Within PBE0@PBE, a 2D form of NbSeSI2 is found to have a theoretical E_gap of 2.9 eV.

Within r²SCAN+D3(BJ), Se2S (C2) is found to have a theoretical E_gap of 1.1 eV.

YP (#139) was studied in LDA, where its theoretical E_gap equals 0.0 eV. Measurements on YP (Fm-3m) find a band gap of 1.0 eV.

Within HSE06, a 2D form of Hf3Se5S is found to have a theoretical E_gap of 1.4 eV.